DFT results

tetragonal KInF4 [I-4m2, No. 119] by SCAN (remark: doubtful) → hole mass (harmonic mean over directions) 4.441 m_e
hexagonal Al2SeS [P-6m2, No. 187] by LDA → hole mass (harmonic mean over directions) 0.473 m_e